First-principles data

According to DFT (r2SCAN), a Ga atom (neighbours O at 1.80, 1.81 and 1.82 Å; H at 1.66 Å; nearest metal Ga at 3.06 Å; 1.66 Å from the defect) at an O vacancy holding one H (charge +1; as H on metal; the missing O was bonded to 3 Ga and 1 Zn; nearest metals Ga at 1.7 Å, Ga at 2.1 Å, Ga at 2.3 Å, Zn at 2.8 Å and Ga at 3.5 Å) in amorphous Ga-Zn-O with Ga:Zn = 5:1 (remark: not checked against measurements; a learned potential made the glass; without the cell's charged background, about 0.2 eV higher per unit of positive charge; with the core hole its sign may differ) has an initial-state Ga 1s binding-energy shift (relative to its element's mean in the defect-free film) of 0.43 eV and an initial-state Ga 1s binding-energy shift (relative to the same atom without the defect) of 0.37 eV.